Simulation summary

NaScH2P2O8 (Cc) was studied in r²SCAN shifted to the HSE06 gap, where its absorption threshold for vertical transitions at α = 1 μm⁻¹ equals 7.17 eV, its theoretical absorption onset energy minus bandgap equals 0.06 eV, its absorption threshold for vertical transitions at α = 10 μm⁻¹ equals 7.34 eV, its direct absorption coefficient at 589 nm equals 0.00 per μm and its ideal PCE at 0.5 μm absorber thickness (direct transitions only) equals 0.0 %.
TiP3O9 (Cc) was studied in r²SCAN+U shifted to the HSE06 gap, where its absorption threshold for vertical transitions at α = 1 μm⁻¹ equals 3.24 eV, its theoretical absorption onset energy minus bandgap equals 0.13 eV, its absorption threshold for vertical transitions at α = 10 μm⁻¹ equals 6.43 eV, its direct absorption coefficient at 589 nm equals 0.00 per μm and its ideal PCE at 0.5 μm absorber thickness (direct transitions only) equals 1.1 %.
Within r²SCAN+rVV10 shifted to the HSE06 gap, SmRb3P2S8 (P21) (remark: 4f levels left out) is found to have an absorption threshold for vertical transitions at α = 1 μm⁻¹ of 3.72 eV, a theoretical absorption onset energy minus bandgap of 0.58 eV, an absorption threshold for vertical transitions at α = 10 μm⁻¹ of 4.45 eV, a direct absorption coefficient at 589 nm of 0.00 per μm and an ideal PCE at 0.5 μm absorber thickness (direct transitions only) of 0.7 %.
Cd2BaK2H8 (R-3m) was studied in r²SCAN shifted to the HSE06 gap, where its absorption threshold for vertical transitions at α = 1 μm⁻¹ equals 4.60 eV, its theoretical absorption onset energy minus bandgap equals 0.19 eV, its absorption threshold for vertical transitions at α = 10 μm⁻¹ equals 4.66 eV, its direct absorption coefficient at 589 nm equals 0.00 per μm and its ideal PCE at 0.5 μm absorber thickness (direct transitions only) equals 0.0 %.
PuSrCs2O4 (P2/m) was studied in r²SCAN shifted to the HSE06 gap, where its absorption threshold for vertical transitions at α = 1 μm⁻¹ equals 3.11 eV, its theoretical absorption onset energy minus bandgap equals 0.05 eV, its absorption threshold for vertical transitions at α = 10 μm⁻¹ equals 4.88 eV, its direct absorption coefficient at 589 nm equals 0.00 per μm and its ideal PCE at 0.5 μm absorber thickness (direct transitions only) equals 2.9 %.
Within r²SCAN shifted to the HSE06 gap, RbLuS2O8 (P2/c) is found to have an absorption threshold for vertical transitions at α = 1 μm⁻¹ of 8.36 eV, a theoretical absorption onset energy minus bandgap of 0.39 eV, an absorption threshold for vertical transitions at α = 10 μm⁻¹ of 8.44 eV, a direct absorption coefficient at 589 nm of 0.00 per μm and an ideal PCE at 0.5 μm absorber thickness (direct transitions only) of 0.0 %.
Within r²SCAN+U+rVV10 shifted to the HSE06 gap, CoRb2Br4 (Pnma) is found to have an absorption threshold for vertical transitions at α = 1 μm⁻¹ of 4.26 eV, a theoretical absorption onset energy minus bandgap of 0.08 eV, an absorption threshold for vertical transitions at α = 10 μm⁻¹ of 4.39 eV, a direct absorption coefficient at 589 nm of 0.00 per μm and an ideal PCE at 0.5 μm absorber thickness (direct transitions only) of 0.0 %.
Within r²SCAN+U+rVV10 shifted to the HSE06 gap, Fe2TlCsBr8 (P-1) is found to have an absorption threshold for vertical transitions at α = 1 μm⁻¹ of 3.01 eV, a theoretical absorption onset energy minus bandgap of 0.10 eV, an absorption threshold for vertical transitions at α = 10 μm⁻¹ of 3.18 eV, a direct absorption coefficient at 589 nm of 0.00 per μm and an ideal PCE at 0.5 μm absorber thickness (direct transitions only) of 4.4 %.
RbTl2IF2 (P21/m) was studied in r²SCAN shifted to the HSE06 gap + SOC, where its absorption threshold for vertical transitions at α = 1 μm⁻¹ equals 3.42 eV, its theoretical absorption onset energy minus bandgap equals 0.11 eV, its absorption threshold for vertical transitions at α = 10 μm⁻¹ equals 3.63 eV, its direct absorption coefficient at 589 nm equals 0.00 per μm and its ideal PCE at 0.5 μm absorber thickness (direct transitions only) equals 1.5 %.
AgV2O6H (C2/c) was studied in r²SCAN shifted to the HSE06 gap, where its absorption threshold for vertical transitions at α = 1 μm⁻¹ equals 3.26 eV, its theoretical absorption onset energy minus bandgap equals 0.14 eV, its absorption threshold for vertical transitions at α = 10 μm⁻¹ equals 3.38 eV, its direct absorption coefficient at 589 nm equals 0.00 per μm and its ideal PCE at 0.5 μm absorber thickness (direct transitions only) equals 2.4 %.
Sr6ScAlB6O18 (R-3) was studied in r²SCAN shifted to the HSE06 gap, where its absorption threshold for vertical transitions at α = 1 μm⁻¹ equals 6.93 eV, its theoretical absorption onset energy minus bandgap equals 0.03 eV, its absorption threshold for vertical transitions at α = 10 μm⁻¹ equals 7.00 eV, its direct absorption coefficient at 589 nm equals 0.00 per μm and its ideal PCE at 0.5 μm absorber thickness (direct transitions only) equals 0.0 %.
LiSrCuO2 (P2/c) was studied in r²SCAN shifted to the HSE06 gap, where its absorption threshold for vertical transitions at α = 1 μm⁻¹ equals 3.82 eV, its theoretical absorption onset energy minus bandgap equals 0.37 eV, its absorption threshold for vertical transitions at α = 10 μm⁻¹ equals 4.17 eV, its direct absorption coefficient at 589 nm equals 0.00 per μm and its ideal PCE at 0.5 μm absorber thickness (direct transitions only) equals 0.2 %.
Within r²SCAN shifted to the HSE06 gap, Al4Si2O9HF3 (Pc) is found to have an absorption threshold for vertical transitions at α = 1 μm⁻¹ of 8.38 eV, a theoretical absorption onset energy minus bandgap of 0.51 eV, an absorption threshold for vertical transitions at α = 10 μm⁻¹ of 9.39 eV, a direct absorption coefficient at 589 nm of 0.00 per μm and an ideal PCE at 0.5 μm absorber thickness (direct transitions only) of 0.0 %.
GaPbBrCl4 (C2/m) was studied in r²SCAN shifted to the HSE06 gap + SOC, where its absorption threshold for vertical transitions at α = 1 μm⁻¹ equals 4.03 eV, its theoretical absorption onset energy minus bandgap equals 0.04 eV, its absorption threshold for vertical transitions at α = 10 μm⁻¹ equals 4.23 eV, its direct absorption coefficient at 589 nm equals 0.00 per μm and its ideal PCE at 0.5 μm absorber thickness (direct transitions only) equals 0.0 %.
WCoPb2O6 (C2/m) was studied in r²SCAN+U shifted to the HSE06 gap, where its absorption threshold for vertical transitions at α = 1 μm⁻¹ equals 3.47 eV, its theoretical absorption onset energy minus bandgap equals 0.53 eV, its absorption threshold for vertical transitions at α = 10 μm⁻¹ equals 3.75 eV, its direct absorption coefficient at 589 nm equals 0.00 per μm and its ideal PCE at 0.5 μm absorber thickness (direct transitions only) equals 1.4 %.
Within r²SCAN shifted to the HSE06 gap, NpSe2O6 (P21/c) is found to have an absorption threshold for vertical transitions at α = 1 μm⁻¹ of 3.55 eV, a theoretical absorption onset energy minus bandgap of 0.08 eV, an absorption threshold for vertical transitions at α = 10 μm⁻¹ of 5.26 eV, a direct absorption coefficient at 589 nm of 0.00 per μm and an ideal PCE at 0.5 μm absorber thickness (direct transitions only) of 1.1 %.
ReRb2H9 (P-62m) was studied in r²SCAN shifted to the HSE06 gap, where its absorption threshold for vertical transitions at α = 1 μm⁻¹ equals 6.41 eV, its theoretical absorption onset energy minus bandgap equals 0.19 eV, its absorption threshold for vertical transitions at α = 10 μm⁻¹ equals 6.50 eV, its direct absorption coefficient at 589 nm equals 0.00 per μm and its ideal PCE at 0.5 μm absorber thickness (direct transitions only) equals 0.0 %.
YF3 (P63/mmc) was studied in r²SCAN shifted to the HSE06 gap, where its absorption threshold for vertical transitions at α = 1 μm⁻¹ equals 9.90 eV, its theoretical absorption onset energy minus bandgap equals 0.11 eV, its absorption threshold for vertical transitions at α = 10 μm⁻¹ equals 10.01 eV, its direct absorption coefficient at 589 nm equals 0.00 per μm and its ideal PCE at 0.5 μm absorber thickness (direct transitions only) equals 0.0 %.
Within r²SCAN shifted to the HSE06 gap, LuFrO2 (P63/mmc) is found to have an absorption threshold for vertical transitions at α = 1 μm⁻¹ of 4.28 eV, a theoretical absorption onset energy minus bandgap of 0.48 eV, an absorption threshold for vertical transitions at α = 10 μm⁻¹ of 5.28 eV, a direct absorption coefficient at 589 nm of 0.00 per μm and an ideal PCE at 0.5 μm absorber thickness (direct transitions only) of 0.0 %.
Within r²SCAN shifted to the HSE06 gap + SOC, Li2AtBr (P3m1) is found to have an absorption threshold for vertical transitions at α = 1 μm⁻¹ of 3.43 eV, a theoretical absorption onset energy minus bandgap of 0.24 eV, an absorption threshold for vertical transitions at α = 10 μm⁻¹ of 5.03 eV, a direct absorption coefficient at 589 nm of 0.00 per μm and an ideal PCE at 0.5 μm absorber thickness (direct transitions only) of 1.7 %.
Within r²SCAN shifted to the HSE06 gap + SOC, TlFrI2 (R-3m) is found to have an absorption threshold for vertical transitions at α = 1 μm⁻¹ of 3.52 eV, a theoretical absorption onset energy minus bandgap of 0.20 eV, an absorption threshold for vertical transitions at α = 10 μm⁻¹ of 3.82 eV, a direct absorption coefficient at 589 nm of 0.00 per μm and an ideal PCE at 0.5 μm absorber thickness (direct transitions only) of 1.2 %.
Ag2Pb2NpO6 (C2/m) was studied in r²SCAN shifted to the HSE06 gap, where its absorption threshold for vertical transitions at α = 1 μm⁻¹ equals 3.53 eV, its theoretical absorption onset energy minus bandgap equals 0.57 eV, its absorption threshold for vertical transitions at α = 10 μm⁻¹ equals 3.74 eV, its direct absorption coefficient at 589 nm equals 0.00 per μm and its ideal PCE at 0.5 μm absorber thickness (direct transitions only) equals 1.5 %.
Within r²SCAN+U+rVV10 shifted to the HSE06 gap, GeV2Br6 (C2/m) is found to have an absorption threshold for vertical transitions at α = 1 μm⁻¹ of 3.42 eV, a theoretical absorption onset energy minus bandgap of 0.10 eV, an absorption threshold for vertical transitions at α = 10 μm⁻¹ of 3.84 eV, a direct absorption coefficient at 589 nm of 0.00 per μm and an ideal PCE at 0.5 μm absorber thickness (direct transitions only) of 1.6 %.
Within r²SCAN shifted to the HSE06 gap, CeNaRbF6 (P-31c) is found to have an absorption threshold for vertical transitions at α = 1 μm⁻¹ of 5.80 eV, a theoretical absorption onset energy minus bandgap of 0.28 eV, an absorption threshold for vertical transitions at α = 10 μm⁻¹ of 6.04 eV, a direct absorption coefficient at 589 nm of 0.00 per μm and an ideal PCE at 0.5 μm absorber thickness (direct transitions only) of 0.0 %.